Formula & Space group & Functional & Formation energy [eV per atom] \\
\hline
Cs2PbTe2 & Ibam & PET-MAD-S 1.6 (machine-learned potential) & -1.0 \\